| compound | symmetry | system | functional | remark | result |
|---|---|---|---|---|---|
| hexagonal close-packed Os | - | - | LAK | doubtful | density of states within about 0.4 eV of the Fermi level 0.539 states/eV per atom |
| hexagonal MoN | P6$_{3}$/mmc | neutral Mo vacancy (site 2 of 2), 32-atom cell | DFT (PBE) | - | density of states within about 0.4 eV of the Fermi level 0.420 states/eV per atom |
| tetragonal Ba$_{2}$RuNbO$_{6}$ | P4/mmm | - | WC | - | density of states within about 0.4 eV of the Fermi level 0.324 states/eV per atom; spin polarisation near the Fermi level -18.04 %; largest spin moment on one atom 0.684 μB |
| hexagonal WZrSb$_{2}$Cl$_{2}$ | P$\bar{6}$m2 | Se replacing Cl, 12.5% Se | DFT (PBE) | doubtful: the cells may differ in a second way, such as a distortion that only some of them made, so their differences needn't come from the stated change | density of states within about 0.4 eV of the Fermi level 0.470 states/eV per atom |
| alpha-SnO | P4/nmm | neutral Sn vacancy, under -0.75% of biaxial strain in the (001) plane, 32-atom cell | PBE+D3(BJ) | - | density of states within about 0.4 eV of the Fermi level 0.115 states/eV per atom |
| trigonal LiTi$_{3}$S$_{6}$ | P$\bar{3}$m1 | - | GFN1-xTB (tight binding) | doubtful: it relaxed to a cell whose proportions differ from the given one's by over 8% | density of states within about 0.4 eV of the Fermi level 0.818 states/eV per atom |
| cubic Li$_{2}$AgSn | F$\bar{4}$3m | neutral Li vacancy (next to 4 Ag and 4 Li), 32-atom cell | DFT (PBE) | - | density of states within about 0.4 eV of the Fermi level 0.294 states/eV per atom |
| rhombohedral ZrNbC$_{2}$ | R$\bar{3}$m | neutral C vacancy, 28-atom cell | r2SCAN meta-GGA | - | density of states within about 0.4 eV of the Fermi level 0.274 states/eV per atom |
| Ni2CdO4 | I41/a | - | DFT (PBEsol) | - | density of states within about 0.4 eV of the Fermi level 0.335 states/eV per atom; spin polarisation near the Fermi level 53.77 %; largest spin moment on one atom 0.693 μB |
| HfPtSe2Te2 | - | sheet | DFT (PBEsol) | doubtful | density of states within about 0.4 eV of the Fermi level 0.259 states/eV per atom |
| TaWMo2 | Fm-3m | Ag substituting for Mo, 1 in 16 | LAK | - | density of states within about 0.4 eV of the Fermi level 0.505 states/eV per atom |
| NiSi2 | Fm-3m | - | DFT (PBE) | - | density of states within about 0.4 eV of the Fermi level 0.291 states/eV per atom |
| InVP2I2 | P-6m2 | Te substituting for I, 1 in 8 | PBE+D3(BJ) | - | density of states within about 0.4 eV of the Fermi level 0.556 states/eV per atom |
| HfTiSi4 | Amm2 | Ga substituting for Si (site 3 of 4), 25% Ga | DFT-LDA | - | density of states within about 0.4 eV of the Fermi level 0.289 states/eV per atom |
| cubic Sc$_{2}$CuAl | Fm$\bar{3}$m | - | LDA (VWN) | - | density of states within about 0.4 eV of the Fermi level 0.823 states/eV per atom |
| Cu | Fm-3m | Ag substituting for Cu, 12.5% Ag | PBE+rVV10L | doubtful: the k-mesh, or the interpolation on it, may be too coarse | density of states within about 0.4 eV of the Fermi level 0.321 states/eV per atom |
| orthorhombic InLiO | Cmmm | under -0.8% of biaxial strain in the (110) plane (on the ordered crystal's own axes) | DFT-LDA | - | density of states within about 0.4 eV of the Fermi level 0.153 states/eV per atom |
| tetragonal TiN | I4/mmm | S replacing N, under +0.75% of biaxial strain in the (001) plane, 1 in 16 | r2SCAN meta-GGA | - | density of states within about 0.4 eV of the Fermi level 0.404 states/eV per atom |
| trigonal YAgMg | P31m | neutral antisite Mg on the Ag sublattice, 27-atom cell | r2SCAN+D3(BJ)-ATM | - | density of states within about 0.4 eV of the Fermi level 0.824 states/eV per atom |
| B2 AuZn | - | In replacing Au, 6.25% In | r2SCAN meta-GGA | - | density of states within about 0.4 eV of the Fermi level 0.224 states/eV per atom |
| A15 Nb$_{3}$Ir | - | neutral antisite Ir on the Nb sublattice, 32-atom cell | DFT (PBEsol) | - | density of states within about 0.4 eV of the Fermi level 0.788 states/eV per atom |
| tetragonal Ni$_{3}$Cu$_{3}$Sb$_{2}$ | P$\bar{4}$m2 | Bi replacing Sb (next to 8 Cu and 4 Ni), 1 in 8 | r2SCAN meta-GGA | - | density of states within about 0.4 eV of the Fermi level 0.484 states/eV per atom |
| hexagonal NbWSe$_{4}$ | P$\bar{6}$m2 | neutral Nb vacancy, 24-atom cell | rev-vdW-DF2 | - | density of states within about 0.4 eV of the Fermi level 0.304 states/eV per atom |
| trigonal CSi$_{5}$ | P3m1 | - | DFT (PBE) | doubtful | density of states within about 0.4 eV of the Fermi level 0.103 states/eV per atom |
| monoclinic Cu$_{3}$Al$_{5}$ | Pm | - | PBE+D3 | - | density of states within about 0.4 eV of the Fermi level 0.317 states/eV per atom |
| SrCu2Sb2 | P4/nmm | - | PBE+D3(BJ) | - | density of states within about 0.4 eV of the Fermi level 0.269 states/eV per atom |
| cubic Hf$_{4}$C$_{3}$N | Pm$\bar{3}$m | B replacing C, 1 in 12 | DFT (PBEsol) | - | density of states within about 0.4 eV of the Fermi level 0.187 states/eV per atom |
| monoclinic ordered TiSi$_{0.75}$Ge$_{0.25}$ | P2/m | Ta replacing Ti (site 1 of 2), 25% Ta | LAK | - | density of states within about 0.4 eV of the Fermi level 0.507 states/eV per atom |
| orthorhombic Ag$_{6}$ZnSn | Pmm2 | neutral antisite Ag on the Sn sublattice, 32-atom cell | DFT (PBEsol) | - | density of states within about 0.4 eV of the Fermi level 0.293 states/eV per atom |
| hexagonal La$_{2}$TiMoN$_{4}$ | P$\bar{6}$m2 | neutral antisite Ti on the Mo sublattice, 32-atom cell | DFT (PBEsol) | - | density of states within about 0.4 eV of the Fermi level 0.236 states/eV per atom |
| orthorhombic CoCu$_{3}$ | Cmcm | Au replacing Cu (next to 2 Co and 10 Cu), 8.33% Au | DFT (PBEsol) | - | density of states within about 0.4 eV of the Fermi level 0.731 states/eV per atom; spin polarisation near the Fermi level -57.39 %; net spin moment of the cell 6.465 μB; largest spin moment on one atom 1.616 μB |
| orthorhombic PtSi | Pnma | (010) surface plane, 3.6 Å film | optB88-vdW | doubtful | density of states within about 0.4 eV of the Fermi level 0.519 states/eV per atom |